Calculated properties

Crystal; Space group; System; Method; Remark; Result
Cu; Fm-3m; Hf on Cu's site; PBEsol + defect scattering theory; -; Δρ_0/c in the dilute limit 10.6 μΩ cm per at.%
the gas-phase dissociation MnCp → Mn + Cp; -; -; ωB97M-V//ωB97X-D3(BJ); not checked against measurements; bond dissociation energy at 0 K 2.19 eV
a-SiCN:H with 21 at.% H (modeled as Si46N32C26H28); -; one Xe atom, at one cell's lowest site, centred 2.56 Å from the nearest atom of the undisturbed glass, closest contact Xe to H 2.65 Å; PBE0-D3(BJ) on r2SCAN+rVV10 geometries; "not checked against measurements; the glass is a bond-switching model"; solution energy E_sol (gas-phase reference, negative = bound) -0.46 eV
Co(CO)(NO) adsorbate on the Al/Co-terminated CoAl(110) facet; -; -; rev-vdW-DF2; -; "net Bader charge of the adsorbate -1.25 e; work function change upon adsorption at one adsorbate per 0.91 nm² 0.15 eV; highest unscaled harmonic adsorbate frequency ω_max 1526 cm⁻¹"
O at the coincidence interface of Cu(111) with Ta-terminated trigonal Ta2N(0001); -; one solute atom per 0.72 nm², matched at 13:9 surface cells, rotated by 13.9°, Ta2N strained by -1.2% and -1.2%; GGA-PBEsol; "the same calculation in r2SCAN missed its lab check; an idealized interface, with no sites tried inside the Ta2N; the conductor would break within itself first"; Rice-Wang embrittlement energy per solute atom, signed negative for embrittlers and positive for cohesion enhancers, solute ending up on the Cu fracture surface 0.48 eV
gaseous Ru(OAc)3⁺; -; cation of: tris(acetato)ruthenium; ωB97M-V//ωB97X-D3(BJ); -; lowest-energy spin multiplicity 3
gaseous AuCl(CO); -; name: carbonylchlorogold; binary-encounter-Bethe (BEB) theory on Hartree-Fock orbitals with an ωB97M-V threshold; "not checked against measurements; Hartree-Fock's electronic state may differ from DFT's"; "total ionization cross section at an incident electron energy of 100 eV 10.8 Å²; total ionization cross section at an incident electron energy of 200 eV 8.92 Å²; total ionization cross section at an incident electron energy of 500 eV 5.42 Å²; total ionization cross section at an incident electron energy of 1000 eV 3.34 Å²"
Co; Fm-3m; interstitial F, ferromagnetic, another low site, F next to 6 Co, 1.78 Å from the nearest ideal Co site; RPBE; -; shortest fluorine-cobalt distance 2.05 Å
Al-terminated Al3Ta(110) with subsurface interstitial Si; -; 1.4 Si atoms/nm², most stable site 2.15 to 5 Å deep; rev-vdW-DF2; metastable, as a structure with a displaced host atom lies over 1 eV lower; "maximal displacement magnitude among host atoms 1.11 Å; elastic energy of the host crystal 3.62 eV"
N on O's site with added H near the interface of amorphous HfO2 on amorphous InGaZn4O7; -; 2.7 Å into the amorphous InGaZn4O7 from interface 1; r²SCAN; "one site in one model; the passivant doesn't stay bonded at the defect; this method missed its lab check"; "O-H bond length, charge state +4 1.037 Å; harmonic wavenumber of the O-H stretching vibration for charge state +4 2338 cm⁻¹; harmonic ν(O-D) at q = +4 1702 cm⁻¹; anharmonically corrected O-D stretch wavenumber for charge state +4 1294 cm⁻¹"
boron nitride; F-43m; Ti solute atom at an B lattice site, coherent TB on (111),, a rotation twin, charge +1; r²SCAN; -; "Q_Bader(Ti), site nearest the fault plane 1.99 e; d_NN(Ti), site closest to fault plane 1.802 Å; titanium Bader net charge away from the fault (bulk-like site) 1.98 e; shortest interatomic distance to Ti at a site far from the fault 1.808 Å"
free-standing (01-11) film of 6 cation layers cut from hexagonal (P-3m1) La2O3; -; indexed on a 3.9 × 3.9 × 6.1 Å cell, 2×1 cell, with 3 H2O taken up on each face per 55 Å² cell; r2SCAN+rVV10; "not checked against measurements; sensitive to the arrangement of H; the k-mesh can miss a band edge"; electron affinity from the bulk CBM, averaged over both surfaces 1.26 eV
interstitial O in non-crystalline In-Ga oxide of metal ratio In:Ga = 1:5; -; at a site where it rests at charge 0 as a peroxide ion, with O bonded to Ga at 1.97 Å, Ga at 2.01 Å, and O bonded to Ga at 1.92 Å, Ga at 2.02 Å; r²SCAN; "a learned potential made the glass; not checked against measurements, and a related check on crystals missed; a single hole may be bound too weakly; one site in one model"; effective electron correlation energy (U) -0.84 eV
hydroxylated rutile SnO2(110), with 4.7 terminal OH and 4.7 bridging OH per nm², after adsorbing 4.7 HCl per nm²; -; 1.29 nm² cell; RPBE//r2SCAN+rVV10; sensitive to the slab's thickness; vacuum-level shift ΔE_vac from the unmodified surface, with the slab-interior potential as reference 0.67 eV
amorphous SiO2 with an areal OH density of 4.1 groups/nm²; -; "reaction O-Si(OEt)3* + H2O → O-Si(OH)(OEt)2* + EtOH (co-reactant's ligand exchange; following O-H* + Si(OEt)4 → O-Si(OEt)3* + EtOH; the grafted Si is bonded to one O of the surface), 1.45 nm² cell"; HSE06-D3(BJ)//r2SCAN+rVV10; "r2SCAN+rVV10 missed its lab check on barriers; a higher saddle may lie on the way; a lower path may exist; one patch of a glass that a learned potential made"; "E_a (relative to the adsorbed state) 1.16 eV; saddle-point energy relative to the separated reactants 0.69 eV; reverse activation energy from the adsorbed products 0.72 eV"
the reaction Al(C2H5)3* + Ti(N(CH3)2)2Cl2* → Al(C2H5)3Cl* + Ti(N(CH3)2)2Cl* on Al-terminated Al3Ti(110); -; -; harmonic transition-state theory on rev-vdW-DF2; "this method missed its lab check on barriers; the program warned about an electronic state; close to its periodic image, so may depend on the cell's size; a lower path, on which other bonds change too, may exist; a reactant or product has no intact minimum"; log10 of the reverse rate coefficient in s⁻¹ per surface site at 300 °C, for unit coverages of the reacting species 1.1
AlMeCl2 adsorbed on bare Si(100), with buckled dimers (p(2×2)); -; coverage 0.85 per nm², intact; r2SCAN+rVV10; at best metastable, as a reacted form is lower in r2SCAN+rVV10; "net Bader charge of the adsorbate -0.07 e; vacuum level shift ΔE_vac due to adsorption -0.44 eV"
a-In–Ga–Zn–O with cation ratio In:Ga:Zn = 3:1:2; -; "O atom (bonded to 1 In, 1 Ga and 2 Zn; 3.13 Å from the defect) at an O vacancy holding one H (charge +1; as H on metal; the missing O was bonded to 2 In and 2 Zn; nearest metals Zn at 1.9 Å, In at 2.1 Å, In at 2.9 Å, Zn at 3.1 Å and Ga at 3.1 Å)"; r²SCAN; "not checked against measurements; a learned potential made the glass; without the cell's charged background, about 0.2 eV higher per unit of positive charge; with the core hole its sign may differ"; "initial-state O 1s core-level binding energy shift relative to the O average in the defect-free film 0.42 eV; initial-state O 1s core-level binding energy shift relative to the same atom in the defect-free structure 0.32 eV"
clean ruthenium (0001) surface; -; "reaction Ru(tmm)(CO)3 → Ru(tmm)(CO)2* + CO* (Ru(tmm)(CO)3 = tricarbonyl(trimethylenemethane)ruthenium) at a full inhibitor layer of HCOOH (bound by HCOOH → CHO2* + ½ H2; 7.6 per nm²), less one molecule per cell,, 1.57 nm² cell"; optB88-vdW//r2SCAN+rVV10; "not checked against measurements; the inhibitors move aside, over an unknown barrier; the top may be a constrained point on the way into the layer"; "E_TS − E(separated reactants) -0.13 eV; transition-state energy difference between the inhibited and uninhibited surfaces (inhibited − uninhibited, each at its best site) 3.02 eV"
interstitial H atom at the (211) twin interface of WSi2 (C11b); -; most stable site, one solute atom per 0.85 nm²; r²SCAN; -; "shortest H-W distance from the solute 1.86 Å; shortest H-Si distance from the solute 1.95 Å; Bader charge of the H solute -0.40 e; Voronoi volume V_V of solute H 9.6 Å^3"
amorphous oxide of In and Ga in the atomic ratio 3:1; -; "In atom (bonded to 6 O; 3.55 Å from the defect) at interstitial H (charge +1; as a hydroxyl; nearest metals In at 2.7 Å, In at 2.8 Å, In at 2.8 Å, Ga at 3.0 Å and In at 3.2 Å)"; HSE06 on r2SCAN geometries; "such values missed their lab check, which had only other elements; a learned potential made the glass; includes a lasting rearrangement of the glass"; C_Q (e²qQ/h) of ¹¹⁵In -146 MHz
Zr(NMe2)4 adsorbed on hydroxylated wurtzite ZnO(10-10), with 3.0 terminal OH, 3.0 bridging OH and 3.0 H2O per nm²; -; coverage 0.75 per nm², intact; r2SCAN+rVV10; "the gap nearly closes, so it's sensitive to the cell and method; at best metastable, as a reacted form is lower in r2SCAN+rVV10; a bond of the surface opens"; "closest bonding distance of adsorbate Zr to surface O 2.30 Å; minimum H-bond length, surface O-H···N (H···acceptor distance) 1.85 Å; largest Δr(Zr–N) upon adsorption 0.085 Å; largest Δr(C–N) upon adsorption 0.014 Å; largest Δr(C–H) upon adsorption 0.011 Å"
SiH3I(a) → SiH3(a) + I(a) on the Si-terminated (10-12) face of TaSi2; -; -; rev-vdW-DF2; "not checked against measurements; the surface itself rearranges"; reaction energy relative to isolated adsorbed species, without coadsorbate interactions -1.47 eV
interstitial N at the Al3Sc(111)/Ti-terminated TiN(111) coincidence interface; -; one solute atom per 0.87 nm², matched at 1:4 surface cells, rotated by 0°, TiN strained by -3.4% and -3.4%; RPBE; "the same calculation in r2SCAN missed its lab check; an idealized interface, with no sites tried inside the TiN; the conductor would break within itself first"; Rice-Wang strengthening energy per solute atom (positive = strengthening, negative = embrittling), solute remaining on the TiN surface -1.07 eV